Computed values

Within r2SCAN, an In atom (bonded to 5 O; 3.88 Å from the defect) at an O vacancy holding two H (charge +2; as one H on metal and a hydroxyl; the missing O was bonded to 1 In and 2 Ga; nearest metals Ga at 2.0 Å, Ga at 2.1 Å, In at 2.4 Å, In at 3.0 Å and Ga at 3.7 Å) in amorphous In-Ga mixed oxide with a molar In-to-Ga ratio of 2:1 (remark: not checked against measurements; a learned potential made the glass; without the cell's charged background, about 0.2 eV higher per unit of positive charge; with the core hole its sign may differ) is found to have an initial-state contribution to the In 1s binding energy shift from the average over In atoms in the defect-free film of 0.01 eV and a defect-induced initial-state shift in the In 1s binding energy of the same atom of -0.15 eV.

Within HSE06+D3(BJ)//r2SCAN+rVV10, one Ag atom adsorbed on a monolayer of h-BN (remark: the same calculation in r2SCAN+rVV10 missed its lab check on metal adatoms) is found to have an energy of adsorption from the free atom (negative for stable adsorption) of -0.244 eV.

The recoil ejection of SiF2 from the surface of α-quartz SiO2(0001) with 9.7 geminal silanols per nm², then modified (OH replaced by F: 6.3 per nm²) (kick along the outward normal to the group SiF2 as a whole, which has 2 Si-O bonds to the surface and whose Si lies 1.28 Å below the highest atom, 1.44 nm² cell at 0 K, one trajectory after a recoil of 17.77 eV, the departing fragment being the kicked atoms with any ligands that hung on them, less any that have broken away) was studied in r2SCAN molecular dynamics (remark: may be off, as the trajectory didn't conserve energy well), where its height of the departing fragment above its starting position at 278.23 fs equals 3.51 Å and its height of the departing fragment above its starting position at 344.23 fs equals 4.01 Å.

Within r2SCAN on HSE06 geometries, a Nb dopant on a Si site in 4H-SiC (space group P6₃mc, No. 186) (4H polytype, charge 0, spin 1/2, on the quasi-cubic site of Si, about C1 symmetry, nucleus: Si with 4 C at 1.86 to 1.90 Å, 3.22 Å from the atom with the most spin) (remark: not fully relaxed; the isotropic part lacks core polarization) is found to have a ²⁹Si isotropic hyperfine coupling constant of -38.4 MHz and a ²⁹Si dipolar hyperfine coupling T (A∥ = a_iso + 2T) of -1.64 MHz.

A Ga atom (bonded to 5 O; 2.58 Å from the defect) at interstitial H (charge +1; as a hydroxyl; nearest metals Ga at 2.6 Å, Ga at 2.6 Å, In at 2.7 Å, Zn at 2.8 Å and Ga at 2.8 Å) in non-crystalline In–Ga–Zn oxide with [In]:[Ga]:[Zn] = 2:3:1 was studied in HSE06 on r2SCAN geometries (remark: such values missed their lab check; a learned potential made the glass; includes a lasting rearrangement of the glass; the sign means little, as η is near 1), where its gallium-71 quadrupolar coupling C_Q equals -23.2 MHz.

An O atom (bonded to 3 Ga; 3.38 Å from the defect) at an O vacancy (charge 0; the missing O was bonded to 4 Ga; nearest metals Ga at 1.5 Å, Ga at 2.0 Å, Ga at 2.3 Å, Ga at 2.4 Å and Ga at 3.3 Å) in amorphous In-Ga mixed oxide with a molar In-to-Ga ratio of 1:5 was studied in LAK on r2SCAN geometries (remark: such values missed their lab check; a learned potential made the glass), where its ¹⁷O QCC (C_Q) equals 4.73 MHz.

Within HSE06 on r2SCAN geometries, a Ga atom (bonded to 4 O; 3.81 Å from the defect) at an O vacancy holding one H (charge -1; as H on metal; the missing O was bonded to 1 In and 2 Ga; nearest metals Ga at 1.7 Å, In at 2.0 Å, Ga at 3.0 Å, Ga at 3.5 Å and Ga at 3.5 Å) in amorphous In-Ga mixed oxide with a molar In-to-Ga ratio of 1:1 (remark: such values missed their lab check; a learned potential made the glass; it may ionize in a larger cell; metals trap two of the electrons, and in HSE06 such forms are almost never as stable as charge +1; includes a lasting rearrangement of the glass) is found to have a gallium-71 quadrupolar coupling C_Q of -23.5 MHz.

BAs (F-43m) at a substitutional Si doping level of 5.7×10²⁰ cm⁻³ (B-site dopant fraction x = 1.56%) (neutral dopants in a periodic supercell, undoped r2SCAN lattice parameters, without SOC) was studied in r2SCAN (remark: not checked against measurements), where its E_F − E_C equals 0.192 eV.

An O atom (bonded to 1 In, 1 Ga and 2 Zn; 3.67 Å from the defect) at interstitial H (charge -1; as a hydroxyl; nearest metals Ga at 2.4 Å, Ga at 2.6 Å, Ga at 2.6 Å, Zn at 2.7 Å and Zn at 2.8 Å) in non-crystalline In–Ga–Zn oxide with [In]:[Ga]:[Zn] = 1:1:4 was studied in HSE06 on r2SCAN geometries (remark: such values missed their lab check; a learned potential made the glass; it may ionize in a larger cell; metals trap two of the electrons, and in HSE06 such forms are almost never as stable as charge +1; includes a lasting rearrangement of the glass), where its ¹⁷O QCC (C_Q) equals 1.89 MHz.

a single Al atom adsorbed on Hf(0001) was studied in transition-state theory on PBEsol (remark: the same calculation in r2SCAN+rVV10 missed its lab check on barriers), where its rate constant k_hop(25 °C) per path, easiest direction equals 1.7e+09 s⁻¹, its rate constant k_hop(100 °C) per path, easiest direction equals 8.2e+09 s⁻¹, its rate constant k_hop(250 °C) per path, easiest direction equals 5e+10 s⁻¹ and its rate constant k_hop(400 °C) per path, easiest direction equals 1.4e+11 s⁻¹.

Within HSE06 at r2SCAN's lattice, the vacancy-N pair (V_P–N_P) in 3C-GaP (charge +1, C1 symmetry, local vibrational mode: the highest of 3, mainly a stretch of Ga-N) is found to have an ω_harm (64-site cell, 1 k-point) of 568 cm⁻¹.

Within binary-encounter-Bethe (BEB) theory on G0W0 levels//ωB97X-D3(BJ), gaseous SiHClBr2 (name: dibromochlorosilane) (remark: this method missed its lab check) is found to have a total electron ionization (EI) cross-section maximum of 14.9 Å².

Within RPBE//rev-vdW-DF2, CH₃OH* dissociation into CH₃* and OH* on Ir(111) with 3.9 preadsorbed CO per nm² (supercell area of 1.03 nm²) (remark: the reactant is unbound in this method, so this means little) is found to have an activation energy from the adsorbed reactant of 2.15 eV.

the gas-phase dissociation IrCp(vtms)(CO)⁺ → IrCp(CO) + SiMe3(vinyl)⁺ (vtms: vinyltrimethylsilane) was studied in ωB97M-V//ωB97X-D3(BJ) (remark: not checked against measurements; a ground state's spin is unsure), where its dissociation energy (T = 0 K) equals 4.92 eV.

the gas-phase oxidative addition TaHCp2 + H2O → TaH2Cp2(OH) was studied in transition-state theory with Eckart tunneling on ωB97M-V//ωB97X-D3(BJ) (remark: this method missed its lab check on rates; needs a change of spin, so may be far slower; may be far slower at low pressure; a path in another spin may be far faster; strong spin-orbit coupling is left out), where its log10 of the fraction of collisions leading to reaction at 100 °C (singlet path, high-pressure limit) equals -7.0, its log10 of the fraction of collisions leading to reaction at 200 °C (singlet path, high-pressure limit) equals -6.6, its log10 of the fraction of collisions leading to reaction at 300 °C (singlet path, high-pressure limit) equals -6.3 and its log10 of the fraction of collisions leading to reaction at 400 °C (singlet path, high-pressure limit) equals -6.1.

W grown on W(110) by thermal Cp2WH2/H₂O₂ ALD (doses: 10 Pa for 2 s then 100 Pa for 10 s, with 5 s purges) was studied in a mean-field microkinetic model on optB88-vdW//rev-vdW-DF2 (worse than guessing on published processes) (remark: this model missed its lab check; the precursor already loosens a ligand as it lands; the model has no sink for the precursor's carbon, so any that stays limits growth; saturation is unsure, as dense layers rebuild the surface), where its lower limit of the ALD temperature window (scanned from 50 to 400 °C) equals 325 °C.